NaCaP (space group No. 216) by PBEsol => VRH Poisson's ratio 0.242, longitudinal sound velocity v_l (polycrystalline) 5.942 km s⁻¹, transverse sound velocity v_t of the polycrystalline aggregate 3.468 km s⁻¹, Debye temperature from elastic constants 390.4 K